First-principles data

Within r2SCAN, a complex of B substituting for Be and B substituting for Be in wurtzite BeO (space group P6₃mc) (in the q = -2 charge state) (remark: leaves out electrons in basins with no nucleus) is found to have an average net Bader charge of 2 oxygen atoms at a distance of 2.7 Å from the defect centre of -1.69 e, a net Bader charge of one oxygen atom located 3.1 Å from the centre of the defect of -1.68 e, a net Bader charge of one beryllium atom located 3.1 Å from the centre of the defect of 1.72 e, a net Bader charge of one beryllium atom located 3.2 Å from the centre of the defect of 1.73 e, a net Bader charge of one beryllium atom located 3.3 Å from the centre of the defect of 1.72 e and a net Bader charge of one beryllium atom located 3.4 Å from the centre of the defect of 1.72 e.
Within r2SCAN on r2SCAN+rVV10 geometries, a surface O atom (bonded to H and 2 La, and to Zr of the adsorbate; donating an H bond to O; 0.1 Å below the adsorbate-free surface's top heavy atom) beside the adsorbed product of the step O-H* + O-Zr(C5H5)(NMe2)2* → (O)2Zr(C5H5)(NMe2)* + HNMe2 (earlier: ZrCp(NMe2)3 binds at O-H and loses NMe2 as HNMe2) on hydroxylated hexagonal La₂O₃(0001) (10.0 OH/nm²) (areal coverage of 0.83 per square nanometer) (remark: one of several forms of this termination; the surface is metastable, as it has a lower form; the product may have lower forms) is found to have an atoms-in-molecules (AIM) charge on O in the ground state of -1.36 e.
A surface O atom (bonded to 3 Cu, and to Hf of the adsorbate; 0.1 Å above the adsorbate-free surface's top heavy atom) beside intact adsorbed HfCp(NMe2)3 on clean (111) surface of Cu₂O (areal coverage of 0.81 per square nanometer) was studied in r2SCAN on r2SCAN+rVV10 geometries (remark: another termination may be more stable; the surface is metastable, as it has a lower form; partly dissociated, with a bond stretched by over 18%), where its atoms-in-molecules (AIM) charge on O in the ground state equals -1.17 e and its QTAIM charge of O in the presence of the core hole, including the hole's charge equals -0.77 e.
A complex of Be substituting for Ga and S substituting for O in monoclinic Ga₂O₃ (net charge +1, Ga and O sites with Ga–O bond lengths of 1.84–1.87 Å (×4) and 1.84–1.94 Å (×3) respectively) was studied in r2SCAN, where its net Bader charge of one oxygen atom located 4.0 Å from the centre of the defect equals -1.30 e, its net Bader charge of one oxygen atom located 4.1 Å from the centre of the defect equals -1.30 e, its net Bader charge of one gallium atom located 4.4 Å from the centre of the defect equals 1.95 e and its net Bader charge of one oxygen atom located 5.3 Å from the centre of the defect equals -1.28 e.
Within r2SCAN on r2SCAN+rVV10 geometries, an O atom (bonded to C) of intact adsorbed tricarbonyl(1,3-cyclohexadiene)ruthenium on adsorbate-free W(110) (areal coverage of 0.88 per square nanometer) (remark: partly dissociated, with a bond stretched by over 18%) is found to have an atoms-in-molecules (AIM) charge on O in the ground state of -1.15 e.
Interstitial O diffusion in tetragonal Ti₂CN (space group I4₁/amd) (ground state O on a N site with the N kicked out, highest saddle point for 3D migration, O coordinated by 2 C, 4 Ti and 1 N) was studied in r2SCAN, where its QTAIM atomic charge q(O) equals -1.07 e and its Bader atomic volume of oxygen equals 7.2 Å3.
Within r2SCAN, a complex of Ag substituting for Zn and In substituting for Zn in ZnO (in the q = 0 charge state) is found to have a net Bader charge of one oxygen atom located 1.4 Å from the centre of the defect of -1.24 e, a net Bader charge of one oxygen atom located 2.3 Å from the centre of the defect of -1.26 e, an average net Bader charge of 2 oxygen atoms at a distance of 2.7 Å from the defect centre of -1.24 e, an average net Bader charge of 2 oxygen atoms at a distance of 3.3 Å from the defect centre of -1.27 e, a net Bader charge of one zinc atom located 3.6 Å from the centre of the defect of 1.27 e and a net Bader charge of one oxygen atom located 3.8 Å from the centre of the defect of -1.24 e.
Hf on Si's site next to interstitial O in beta-Si3N4 (space group P63/m) (charge 0, atom: O with 1 N at 1.49 Å and 1 Hf at 2.03 Å, part of the defect) was studied in r2SCAN, where its QTAIM atomic charge of O in the ground state equals -0.77 e.
Within r2SCAN, a complex of Sr substituting for Zr and an O vacancy defect in monoclinic ZrO₂ (defect charge 0, O site with CN = 3, host d(O–Zr) = 2.05–2.16 Å) is found to have a net Bader charge of one oxygen atom located 2.4 Å from the centre of the defect of -1.29 e, a net Bader charge of one oxygen atom located 2.5 Å from the centre of the defect of -1.29 e, an average net Bader charge of 2 oxygen atoms at a distance of 2.6 Å from the defect centre of -1.35 e, a net Bader charge of one oxygen atom located 2.7 Å from the centre of the defect of -1.34 e, a net Bader charge of one zirconium atom located 2.8 Å from the centre of the defect of 2.59 e and an O QTAIM charge (single atom, 3.0 Å from the defect centre, lower-valued of 2 site types there) of -1.39 e.
tetragonal GeO₂ (space group P4₂/mnm) (rutile prototype, Strukturbericht C4) was studied in r2SCAN, where its q_Bader(O), 3-fold Ge-coordinated site equals -1.29 e and its q_Bader(Ge), 6-fold O-coordinated site equals 2.58 e.
Within r2SCAN on r2SCAN+rVV10 geometries, an O atom (bonded to O, and to Ga of the surface) of intact adsorbed O3 on clean (110) surface of In₀.₅Ga₀.₅As (areal coverage of 0.69 per square nanometer) (remark: the alloy is an ordered stand-in; at best metastable, as a reacted form is lower) is found to have an atoms-in-molecules (AIM) charge on O in the ground state of -0.56 e.
Within r2SCAN on r2SCAN+rVV10 geometries, an O atom (in C3H9O4Si; bonded to 2 O) of the adsorbed product of the step O-SiHMe(OEt)* + O3 → O-SiMe(OEt)(OOOH)* (earlier: SiHMe(OEt)2 binds at O-H and loses OEt as EtOH) on α-cristobalite SiO2(101) with 4.9 single silanols per nm² (coverage 0.61 per nm²) (remark: the product may have lower forms) is found to have an atoms-in-molecules (AIM) charge on O in the ground state of -0.04 e.
Within r2SCAN on r2SCAN+rVV10 geometries, an O atom (bonded to C; O-C 1.14 Å) of intact adsorbed Mo(CO)6 on pristine (001) facet of C54-type TiSi₂ (areal coverage of 0.64 per square nanometer) (remark: the thin slab distorts; the surface is metastable, as it has a lower form; at best metastable, as a reacted form is lower) is found to have an atoms-in-molecules (AIM) charge on O in the ground state of -1.14 e, a QTAIM charge of O in the presence of the core hole, including the hole's charge of -0.74 e and a change in adsorbate Bader electron population from the ground state to the core-hole state (overestimates electron transfer) of 0.85.
Within r2SCAN, a complex of a Sc vacancy defect and an interstitial H atom in bixbyite Sc₂O₃ (charge 0, on the Sc site with 6 O at 2.08 to 2.16 Å, atom: O with 1 H at 0.98 Å and 3 Sc at 2.15 to 2.24 Å, 1.0 Å from the defect) is found to have a QTAIM atomic charge of O in the ground state of -1.41 e and a Bader charge difference Δq of O (defective minus pristine crystal) of -0.03 e.
Within r2SCAN, C on O's site next to S on O's site in monoclinic HfO2 (space group P21/c) (charge +2, on the O site with 3 Hf at 2.04 to 2.14 Å) is found to have a net Bader charge of one oxygen atom located 3.1 Å from the centre of the defect of -1.35 e, an average net Bader charge of 2 oxygen atoms at a distance of 3.3 Å from the defect centre of -1.30 e, a net Bader charge of one oxygen atom located 3.4 Å from the centre of the defect of -1.35 e, a net Bader charge of one hafnium atom located 3.4 Å from the centre of the defect of 2.66 e, a net Bader charge of one oxygen atom located 3.6 Å from the centre of the defect of -1.30 e and a net Bader charge of one hafnium atom located 3.7 Å from the centre of the defect of 2.63 e.
A surface O atom (bonded to 3 In, and to Hf of the adsorbate; 0.4 Å below the adsorbate-free surface's top heavy atom) beside intact adsorbed Hf(NMe2)4 on bare bixbyite In2O3(111) (coverage 0.56 per nm²) was studied in r2SCAN on r2SCAN+rVV10 geometries, where its atoms-in-molecules (AIM) charge on O in the ground state equals -1.31 e and its QTAIM charge of O in the presence of the core hole, including the hole's charge equals -0.83 e.